First-principles data

ordered Hf$_{0.5}$Zr$_{0.5}$NbN$_{2}$ in Pmm2 was studied in r²SCAN, where its energy of formation equals -1.6 eV per atom. Within DFT-LDA, Cs$_{2}$AuF$_{4}$ in I4/mmm (remark: doubtful: it includes the strain energy of another functional's geometry) is found to have an energy of formation of -2.3 eV per atom. Within revTPSS, ScBiFe$_{2}$O$_{6}$ in R3 (remark: doubtful: it includes the strain energy of another functional's geometry) is found to have an energy of formation of -1.8 eV per atom. Within r2SCAN+D3(BJ), Mg$_{2}$LaCu$_{9}$ in P6$_{3}$/mmc (remark: doubtful: it includes the strain energy of another functional's geometry) is found to have an energy of formation of -0.1 eV per atom. AuAg$_{3}$ in P$\bar{6}$m2 was studied in LAK (remark: doubtful: it includes the strain energy of another functional's geometry), where its energy of formation equals 0.1 eV per atom. calcite-type AlBO$_{3}$ was studied in optB88-vdW (remark: doubtful: it includes the strain energy of another functional's geometry), where its energy of formation equals -3.0 eV per atom. Within revPBE, SrPb2Zr3O9 in Amm2 (remark: doubtful: it includes the strain energy of another functional's geometry) is found to have an energy of formation of -2.6 eV per atom. Within GGA-PBEsol, TaP in I4$_{1}$md is found to have an energy of formation of -1.0 eV per atom.